- Fe2PSbSe6, 2D form, at the lattice parameters of Mn2SbPSe6: r²SCAN net moment 0.20 μB per atom